Si–Si scission by aqueous NH₄⁺/HF₂⁻ in SiH(OH)₂-SiH₃ (Si cluster model) (extra explicit H2O: 3, etchant: 1 mol/L, preassociated, mechanism: associative) was studied in ωB97M-V/SMD//B3LYP-D4 (remark: this method missed its lab check), where its relative electronic energy of the pre-reactive complex (separated reactants set to zero) equals -52.7 kJ mol⁻¹, its electronic energy of transition state 1 (silicon–fluorine bond formation) referenced to the infinitely separated reactants equals -15.8 kJ mol⁻¹, its electronic energy of adduct IM1 with respect to the separated reactants equals -26.5 kJ mol⁻¹, its second-transition-state electronic energy ΔE measured from the isolated reactants (Si–Si bond scission) equals 1.1 kJ mol⁻¹, its INT2 electronic energy relative to infinitely separated reactants (bond broken, new substituent on the central atom) equals -16.6 kJ mol⁻¹ and its electronic energy of the third transition state (3 hydrogen transfers) with respect to the isolated reactants equals -8.0 kJ mol⁻¹.
the elementary step PtF₄* + * → PtF₃* + F* on Pt(111) was studied in optB88-vdW//rev-vdW-DF2 (remark: the same calculation in rev-vdW-DF2 missed its lab check), where its activation energy from the adsorbed reactant equals 0.69 eV.
Within r2SCAN on HSE06 geometries, a defect pair of a silicon dopant on a hafnium site and a niobium dopant on a hafnium site in baddeleyite-type hafnium dioxide (charge -1, spin 1, about C1 symmetry, nucleus: Nb with 7 O at 2.10 to 2.31 Å, part of the defect and with the most spin) (remark: transition-metal guests' couplings missed their lab check; much of the isotropic part may be the PAW potential's error; the PAW potential put a test molecule's isotropic part far off; the orbital term is left out, and may be large; in a test radical the isotropic part was over 25% off the all-electron value) is found to have a ⁹³Nb isotropic hyperfine coupling constant of -228 MHz.
SiH₂CH₃(ads) on TaSi₂(101̄2) with Si termination and a precoverage of 11.8 Si/nm² (A = 1.53 nm²) was studied in optB88-vdW//rev-vdW-DF2 (remark: the same calculation in rev-vdW-DF2 missed its lab check on clean surfaces), where its formation energy referenced to gas-phase CH₄, SiH₄ and H₂ equals -0.74 eV and its adsorption energy penalty vs. the clean surface (positive = weaker binding) equals -0.12 eV.
the aqueous first transition state for Si-N bond cleavage of Si(NH₂)F₂-NHSiH₃, a Si3N4 cluster, by HF plus HCl (3 further explicit waters, etchant at 1 mol/L, its parts already together, associative path; at this point: Si-F forms) was studied in B3LYP-D4/C-PCM, where its Si(central)–N(leaving) bond length equals 1.659 angstrom, its imaginary frequency magnitude equals 50 cm^-1, its internuclear distance of the nascent Si–F bond equals 3.092 angstrom and its angle between the incoming and leaving groups at the reaction center equals 76 °.
Within r2SCAN meta-GGA, vacancy-assisted beryllium migration in Al₃Ru₂ in I4/mmm, No. 139 (on the Al sublattice, in a pair with one Al vacancy) (remark: not checked against measurements) is found to have a solute–vacancy binding energy (positive = attractive) of -0.03 eV.
A defect pair of a vacancy on the calcium sublattice and carbon in an interstitial position in calcium monosilicide (CaSi) in Cmcm, No. 63 (in a hole beside the vacant site) was studied in r2SCAN + defect scattering theory (remark: not checked against measurements), where its Δρ_0,avg/c in the dilute limit equals 79.9 μΩ cm per at.%, its residual resistivity increase per at.% of defects along [100], dilute limit equals 70.6 μΩ cm per at.%, its b-axis residual resistivity per atomic percent in the dilute limit equals 120 μΩ cm per at.% and its c-axis residual resistivity per atomic percent in the dilute limit equals 48.9 μΩ cm per at.%.
Within RPBE//r2SCAN+rVV10, the reaction O-Ta(OEt)4* + H2O → O-Ta(OH)(OEt)3* + EtOH (co-reactant's ligand exchange; following O-H* + Ta(OEt)5 → O-Ta(OEt)4* + EtOH; the grafted Ta is bonded to one O and one OH of the surface) on α-cristobalite SiO2(101) with 4.9 single silanols per nm² (1.63 nm² cell) (remark: not checked against measurements) is found to have an energy change on reactant adsorption (adsorbed minus separated) of -0.35 eV, an E(separated products) − E(separated reactants) of -0.03 eV, a reaction energy from separated reactants to separated products at the most favorable site found of -0.22 eV, an energy change on going from infinitely separated reactants to surface-bound products, before any desorb of -0.27 eV and a ΔE for desorption of the volatile product of 0.24 eV.